Simulation summary

| formula | symmetry | case | functional | remark | shortest H-Ti distance [Å] | shortest H-Ta distance [Å] | shortest H-N distance [Å] | distance of H from the nearest ideal Ti site [Å] | length of H's hop [Å] |
|---|---|---|---|---|---|---|---|---|---|
| TaTiN<sub>2</sub> | #141 | interstitial H diffusion, highest saddle for 3D diffusion, H coordinated by 1 Ti, 1 Ta and 2 N | r2SCAN meta-GGA | the real crystal is probably full of vacancies, unlike this ideal one | 1.60 | 1.67 | 1.82 | 1.42 | 2.18 |